Compound, Symmetry, Functional, Density [g/cm³], Energy above competing phases [meV/atom], Cohesive energy [eV/atom]
BiPoF, "R3m, no. 160", r²SCAN+rVV10, 8.04, 180, 3.06